Relaxed structures from a DFT study of these cases:
- perovskite CaTiO3 with 2 Nd for Ca and 2 Al for Ti in 8 formula units; one quasi-random cell, stress-free
- perovskite NdAlO3; stress-free

They can include metastable forms, forms that only their symmetry keeps from distorting, and reference structures, such as a clean host or a free molecule. Many lattices were held, and may come from another functional. Learned potentials proposed many of the starting structures, and made any amorphous part.

A crystal, started in the perovskite structure (2 Al, 6 Ca, 2 Nd, 24 O and 6 Ti atoms), loosely relaxed in PBEsol with the lattice free:
40
Lattice="7.609 -0.0015 0.0338 -0.0015 7.5815 0.005 0.0339 0.005 7.5872" pbc="T T T"
Nd 0.111 0.073 0.001
O 2.131 0.024 1.441
O 3.751 5.367 1.461
O 3.782 2.285 1.575
O 6.114 3.828 1.639
Ti 1.94 5.669 1.823
Ti 5.698 1.933 1.894
Ti 1.909 1.957 1.851
Ti 5.75 5.691 1.872
O 5.234 0.034 2.022
O 7.585 1.539 2.06
O 7.558 6.136 2.135
O 1.584 3.826 2.203
Ca 3.68 3.745 3.629
O 2.146 1.638 3.718
O 5.482 2.206 3.744
O 5.338 5.413 3.721
O 2.233 6.017 3.706
Ca 7.453 3.717 3.776
Ca 0.184 0.095 3.906
Ca 3.905 0.092 3.933
O 7.613 5.549 5.283
O 5.836 0.03 5.355
O 7.626 2.061 5.432
O 2.125 3.8 5.379
Al 1.919 1.928 5.604
Al 5.73 1.927 5.619
Ti 1.917 5.661 5.583
Ti 5.726 5.678 5.591
O 1.758 0.037 5.876
O 3.825 1.752 5.853
O 5.621 3.807 5.931
O 3.804 5.865 5.966
Ca 3.702 3.739 7.304
Ca 7.543 3.72 7.337
Nd 3.981 0.073 7.517
O 5.921 1.627 7.522
O 1.676 2.184 7.507
O 1.509 5.455 7.509
O 5.977 6.046 7.535

A crystal, started in the perovskite structure (AlCa3NdTi3O12), loosely relaxed in PBEsol with the lattice free:
{"group": "Pm", "cell": {"a": 7.585, "b": 7.588, "c": 7.605, "beta": 90.55}, "sites": [["Al", "2c", 0.7502, 0.251, 0.249], ["Ca", "1a", 0.4886, 0, 0.0234], ["Ca", "1a", 0.4951, 0, 0.5154], ["Ca", "1a", 0.9714, 0, 0.4976], ["Ca", "1b", 0.0154, 0.5, 0.4745], ["Ca", "1b", 0.5285, 0.5, 0.9969], ["Ca", "1b", 0.5288, 0.5, 0.4645], ["Nd", "1a", 0.9785, 0, 0.0258], ["Nd", "1b", 0.0059, 0.5, 0.9848], ["O", "1a", 0.21, 0, 0.6985], ["O", "1a", 0.2929, 0, 0.2839], ["O", "1a", 0.7271, 0, 0.2161], ["O", "1a", 0.8047, 0, 0.7646], ["O", "1b", 0.2115, 0.5, 0.217], ["O", "1b", 0.2843, 0.5, 0.8082], ["O", "1b", 0.6958, 0.5, 0.7308], ["O", "1b", 0.7826, 0.5, 0.2727], ["O", "2c", 0.0008, 0.3022, 0.7183], ["O", "2c", 0.001, 0.2155, 0.2805], ["O", "2c", 0.213, 0.2092, 0.9995], ["O", "2c", 0.2906, 0.2964, 0.501], ["O", "2c", 0.5, 0.1987, 0.7834], ["O", "2c", 0.5029, 0.2833, 0.2124], ["O", "2c", 0.7159, 0.2233, 0.496], ["O", "2c", 0.7876, 0.2744, 0.9985], ["Ti", "2c", 0.2536, 0.25, 0.745], ["Ti", "2c", 0.2577, 0.2499, 0.252], ["Ti", "2c", 0.7459, 0.2503, 0.7412]]}

A crystal, started in the perovskite structure (AlCa3NdTi3O12), relaxed in PBEsol with the lattice free:
{"group": "Pm", "cell": {"a": 7.596, "b": 7.581, "c": 7.603, "beta": 90.73}, "sites": [["Al", "2c", 0.7517, 0.2488, 0.7392], ["Ca", "1a", 0.4932, 0, 0.5158], ["Ca", "1a", 0.4994, 0, 0.0095], ["Ca", "1a", 0.9794, 0, 0.5194], ["Ca", "1b", 0.0123, 0.5, 0.4733], ["Ca", "1b", 0.5263, 0.5, 0.9616], ["Ca", "1b", 0.5389, 0.5, 0.4909], ["Nd", "1a", 0.9779, 0, 0.9922], ["Nd", "1b", 0.0156, 0.5, 0.9665], ["O", "1a", 0.2244, 0, 0.1866], ["O", "1a", 0.2837, 0, 0.7893], ["O", "1a", 0.7346, 0, 0.7084], ["O", "1a", 0.8097, 0, 0.2634], ["O", "1b", 0.212, 0.5, 0.7071], ["O", "1b", 0.289, 0.5, 0.3033], ["O", "1b", 0.7059, 0.5, 0.2146], ["O", "1b", 0.7724, 0.5, 0.7741], ["O", "2c", 0.0014, 0.2249, 0.7801], ["O", "2c", 0.0066, 0.294, 0.2073], ["O", "2c", 0.2169, 0.2003, 0.4933], ["O", "2c", 0.2869, 0.3013, 0.9949], ["O", "2c", 0.5039, 0.2778, 0.7056], ["O", "2c", 0.5053, 0.2019, 0.278], ["O", "2c", 0.7247, 0.2167, 0.9907], ["O", "2c", 0.7881, 0.2824, 0.4922], ["Ti", "2c", 0.259, 0.2518, 0.2427], ["Ti", "2c", 0.2592, 0.2489, 0.7349], ["Ti", "2c", 0.7516, 0.2506, 0.2464]]}

A crystal, started in the perovskite structure (AlCa3NdTi3O12), relaxed in r2SCAN+rVV10 with the lattice free:
{"group": "Pm", "cell": {"a": 7.599, "b": 7.591, "c": 7.609, "beta": 90.56}, "sites": [["Al", "2c", 0.7516, 0.2487, 0.7389], ["Ca", "1a", 0.496, 0, 0.5151], ["Ca", "1a", 0.5012, 0, 0.0064], ["Ca", "1a", 0.9803, 0, 0.5181], ["Ca", "1b", 0.0101, 0.5, 0.4765], ["Ca", "1b", 0.5257, 0.5, 0.9631], ["Ca", "1b", 0.5372, 0.5, 0.4928], ["Nd", "1a", 0.9796, 0, 0.9903], ["Nd", "1b", 0.012, 0.5, 0.9675], ["O", "1a", 0.2243, 0, 0.1877], ["O", "1a", 0.2816, 0, 0.7892], ["O", "1a", 0.7352, 0, 0.7121], ["O", "1a", 0.8079, 0, 0.2622], ["O", "1b", 0.215, 0.5, 0.7064], ["O", "1b", 0.2894, 0.5, 0.3021], ["O", "1b", 0.707, 0.5, 0.2163], ["O", "1b", 0.7717, 0.5, 0.7702], ["O", "2c", 0.0009, 0.2262, 0.7774], ["O", "2c", 0.0064, 0.2935, 0.2092], ["O", "2c", 0.2185, 0.2007, 0.4932], ["O", "2c", 0.2856, 0.3001, 0.9946], ["O", "2c", 0.5046, 0.2758, 0.7071], ["O", "2c", 0.5053, 0.2024, 0.2765], ["O", "2c", 0.7264, 0.2201, 0.99], ["O", "2c", 0.7863, 0.2797, 0.4928], ["Ti", "2c", 0.259, 0.2516, 0.2435], ["Ti", "2c", 0.2597, 0.2491, 0.7353], ["Ti", "2c", 0.7514, 0.2505, 0.2468]]}

A crystal, started in the perovskite structure (AlCa3NdTi3O12), relaxed in LDA with the lattice free:
{"group": "Pm", "cell": {"a": 7.526, "b": 7.512, "c": 7.532, "beta": 90.76}, "sites": [["Al", "2c", 0.7513, 0.2488, 0.7386], ["Ca", "1a", 0.4907, 0, 0.5173], ["Ca", "1a", 0.4989, 0, 0.0112], ["Ca", "1a", 0.9786, 0, 0.5204], ["Ca", "1b", 0.0126, 0.5, 0.4724], ["Ca", "1b", 0.5268, 0.5, 0.9609], ["Ca", "1b", 0.5404, 0.5, 0.4908], ["Nd", "1a", 0.9783, 0, 0.9922], ["Nd", "1b", 0.0151, 0.5, 0.9666], ["O", "1a", 0.2256, 0, 0.1854], ["O", "1a", 0.2841, 0, 0.7904], ["O", "1a", 0.7337, 0, 0.7078], ["O", "1a", 0.8109, 0, 0.2637], ["O", "1b", 0.2113, 0.5, 0.7057], ["O", "1b", 0.2899, 0.5, 0.3048], ["O", "1b", 0.705, 0.5, 0.2141], ["O", "1b", 0.7716, 0.5, 0.7734], ["O", "2c", 0.0011, 0.2247, 0.7793], ["O", "2c", 0.0069, 0.2943, 0.2073], ["O", "2c", 0.2163, 0.1985, 0.4928], ["O", "2c", 0.2875, 0.302, 0.9943], ["O", "2c", 0.504, 0.2782, 0.7041], ["O", "2c", 0.5056, 0.2004, 0.279], ["O", "2c", 0.724, 0.2169, 0.9902], ["O", "2c", 0.7891, 0.2831, 0.4923], ["Ti", "2c", 0.2592, 0.2514, 0.2444], ["Ti", "2c", 0.2593, 0.2493, 0.736], ["Ti", "2c", 0.7516, 0.2504, 0.2465]]}
